DFT (r2SCAN) gives Ga at the C position in Si₂CN₄ (Aea2) (remark: this charge state isn't settled) a nearest-neighbour Ga–N distance, charge state +2 of 1.85 angstrom, an off-center displacement of Ga (charge state +2) of 1.85 angstrom, a nearest-neighbour Ga–N distance, charge state +1 of 1.77 angstrom and an off-center displacement of Ga (charge state +1) of 0.97 angstrom.